DFT results

hybrid DFT (HSE06) predicts that a Mg_i center in gallium monoarsenide (GaAs) has a (2+/+) charge transition level above the VBM of 1.33 eV, a (2+/+) charge transition level below the CBM of 0.02 eV and a (+/0) charge transition level below the CBM of 0.00 eV.
r2SCAN with HSE06 band edges gives a Mg_Ga center in Ga8SbAs7 (#216) (Wyckoff position 16e at (0.62, 0.62, 0.62)) a (0/−) charge transition level above the VBM of 0.03 eV and a (0/−) charge transition level below the CBM of 0.88 eV.
r2SCAN with HSE06 band edges gives W on Nb's site in Nb2Pd3Se8 (Pbam) (remark: further charges may be stable) a (+/0) charge transition level above the VBM of 0.97 eV and a (+/0) charge transition level below the CBM of 0.04 eV.
r2SCAN with HSE06 band edges predicts that C on As's site in MgAs4 (P41212) (site 8b at 0.07 0.68 0.8) has a (+/0) charge transition level above the VBM of 0.36 eV, a (+/0) charge transition level below the CBM of 1.11 eV, a (0/−) charge transition level above the VBM of 0.46 eV and a (0/−) charge transition level below the CBM of 1.01 eV.
hybrid DFT (HSE06) predicts that a K_Ba center in Ba2HfO4 (#139) (remark: further charges may be stable) has a (+/−) charge transition level above the VBM of 0.55 eV and a (+/−) charge transition level below the CBM of 4.30 eV.
hybrid DFT (HSE06) predicts that a Sb_Sn center in Mg2SnSiP4 (#82) has a (+/0) charge transition level above the VBM of 1.82 eV, a (+/0) charge transition level below the CBM of 0.53 eV, a (0/−) charge transition level above the VBM of 2.14 eV and a (0/−) charge transition level below the CBM of 0.20 eV.
r2SCAN with HSE06 band edges gives a Si_Cu center in wurtz-stannite Cu2CdSiS4 a (3+/+) charge transition level above the VBM of 0.46 eV, a (3+/+) charge transition level below the CBM of 1.87 eV, a (+/−) charge transition level above the VBM of 1.63 eV and a (+/−) charge transition level below the CBM of 0.70 eV.
PBE0 predicts that the Hf_Si–K_i center in α-quartz silicon(IV) oxide (remark: the host may rearrange around Hf_Si–K_i(-1)) has a (+/−) charge transition level above the VBM of 6.74 eV.